Simulation summary

- γ-brass Ag$_{5}$Zn$_{8}$: PBEsol cell parameter a 9.227 Å [measured: a = 9.349 Å (cubic)]